Calculated properties

orthorhombic Ho2Ni3B6 (Cmmm) / DFT (LDA) / repulsive spin-fluctuation interaction strength μs: 0.27
NaCl-type scandium monosulfide / DFT (LDA) / repulsive spin-fluctuation interaction strength μs: 0.10